Calculated properties

We ran vdW-DF-cx on a (111) slab of awaruite (Ni$_{3}$Fe) (4.1 Å film) and found that its net magnetic moment μ is 1.19 μB/atom. We ran PET-MAD-S 1.6+D3(BJ) (machine-learned potential) on the (11-20) surface of BiSb (R3m) (11.0 Å film) and found that its surface energy is 0.72 J/m2. We ran LDA on the HfNbN$_{2}$ (11-20) surface (P-3m1, No. 164) (6.0 Å film) and found that its work function φ is 4.20 eV. When the Na$_{3}$Li$_{3}$Bi$_{2}$ (11-20) surface (P-6m2, No. 187) (10.4 Å film) is calculated with PET-OMAD-S+D3(BJ) (machine-learned potential), the surface energy is 0.58 J/m2. We ran LDA on the hcp Al (11-20) surface (5.7 Å film) and found that its work function φ is 4.10 eV. In the lab, Al (fcc, Fm-3m) shows a work function of 4.2 eV (photoelectric). We ran PBE on a substitutional Y impurity (Y$_{Li}$) in bcc Li (1 in 54) and found that its cell length a is 3.444 Å, its avg. dopant–NN distance (8 neighbors) is 3.193 Å and its ΔV$_{atom}$/V$_{atom}$ is 1.085 %. We ran PBEsol on ScAu$_{2}$ (I4/mmm, No. 139) and found that its volume is 17.9 Å^3/atom. We ran PET-MAD-S 1.6+D3(BJ) (machine-learned potential) on Re$_{3}$S$_{4}$Cl (P-1, No. 2) and found that its modulus of rigidity (Hill average) is 20.71 GPa, its polycrystalline Young's modulus (Hill) is 51.29 GPa and its VRH Poisson's ratio is 0.238. We ran r2SCAN on the (110) surface of L10 CoNi (P4/mmm) (6.9 Å film) and found that its average DOS within approximately ±0.2 eV of the Fermi level is 0.922 states/eV per atom, its spin polarization around the Fermi energy is -72.39 % and its largest atomic spin magnetic moment is 2.075 μB. We ran r2SCAN on the body-centered tetragonal ZnO (110) surface (17.6 Å film) and found that its surface energy is 1.13 J/m2. We ran HSE06@PBE on the Pb$_{2}$Si$_{3}$C$_{5}$ (100) surface (C2, No. 5) (11.2 Å film) and found that its electron affinity is 2.96 eV. We ran r2SCAN+rVV10 on the (100) surface of Pb3Si2C (I-4m2) (4.1 Å film) and found that its computed energy gap is 0.00 eV.